Simulation summary

At the PBE0-D3(BJ)//ωB97X-D3(BJ) level, the dissociative attachment process e + MnBr3 → Br + MnBr2⁻ in the gas phase (remark: not checked against measurements) shows a minimum energy thermochemically required for the reaction at 0 K of -0.15 eV.

According to rev-vdW-DF2, HCOOH* dissociation to COOH* + H* at the (321) surface of molybdenum (remark: this method missed its lab check) has an intrinsic activation energy of the surface step, from the adsorbed reactant of 0.31 eV and an apparent activation energy relative to the gas-phase reactant of -1.45 eV.